{"formula": "Ti3B3N(001)", "sg": "#63", "case": "7.5 Å thick", "xc": "HISS", "workfunction [eV]": 3.82}